Computed values

crystal; space group; theory; result
Hf3Ru4Sn; Pmmm; HSE06; theoretical fundamental gap including spin–orbit effects 0.00 eV
Ti3VO8; C222; r²SCAN+U; "energy above the ground-state hull 107 meV atom⁻¹; volumetric mass density 3.90 g/cm³"
MgCuAl; Imma; r²SCAN; "minimum Cu–Al interatomic distance 2.53 Å; minimum Mg–Cu interatomic distance 2.88 Å"
Au2Sb; C2/m; r²SCAN; "number of electrons in occupied 5d states per Au atom 9.7; occupied Au 5d band center relative to the Fermi level -4.58 eV; number of electrons in occupied 5s states per Sb atom 1.9; occupied Sb 5s band center relative to the Fermi level -9.34 eV; number of electrons in occupied 5p states per Sb atom 3.4; occupied Sb 5p band center relative to the Fermi level -3.61 eV"